Calculated properties

1. MnZn4Se5 (space group R3m), (11-20) surface, thickness t = 4.1 Å: DFT (PBE) magnetization M 0.50 Bohr magnetons per atom
2. VO2(R), (001) surface, thickness t = 5.7 Å: DFT-LDA magnetization M 0.33 Bohr magnetons per atom